At the r²SCAN+SOC level, VMo3 in Immm, no. 71 shows a D(E) averaged from about 0.2 eV below to about 0.2 eV above EF of 0.481 states/eV per atom and an average electron speed at the Fermi level of 7.037 10⁵ m/s.

According to HSE12, an YIr2B2(010) slab in Fddd, no. 70 (thickness t = 6.9 Å) (remark: doubtful: it includes the strain energy of another functional's geometry) has a γ_surf of 2.14 J m-2.

At the GGA-PBEsol level, a Rb2CuVS4(010) slab in Fddd, no. 70 (thickness t = 16.6 Å) shows a γ_surf of 0.28 J m-2.

According to HSE, Mg6Ti11BiO30 in P1, no. 1 has a calculated widest gap in the density of states around EF of 1.625 eV, a calculated energy gap between occupied and unoccupied states of 1.131 eV and a largest local spin magnetic moment μ_spin of 0.163 Bohr magnetons.

According to vdW-DF2, Zn substituting for Ni in Co2NiAg in P4/mmm (1 in 8) (remark: doubtful: it includes the strain energy of another functional's geometry) has a ΔE_sub of -0.24 eV.

According to GGA-PBEsol, LaHf2Ir2 in I4/mmm has a D(E) averaged from about 0.4 eV below to about 0.4 eV above EF of 0.778 states/eV per atom.

According to GGA-PBEsol, YNbN2 in P63/mmc, no. 194 has a compression modulus of 253 GPa.

At the r²SCAN level, a germanium-on-aluminum substitution in MnAlF5 in Cmcm, no. 63 (1 out of 6) shows a largest local spin magnetic moment μ_spin of 4.374 Bohr magnetons.

At the HSE level, Ti2Pd2GaBi in I-42d shows a calculated widest gap in the density of states around EF of 0.688 eV and a calculated energy gap between occupied and unoccupied states of 0.688 eV.

According to HSE12s+SOC, SrCa4Au2 in P21/m, no. 11 has a calculated energy band gap of 0.00 eV.

At the GGA-PBEsol level, the (010) surface of MgCd2S3 in Immm (10.7 Å film) shows a calculated energy band gap of 0.80 eV.

According to r²SCAN, a MgYPt2Si2(11-20) slab in P-3m1, no. 164 (thickness t = 4.2 Å) has an electron work function of 4.15 eV.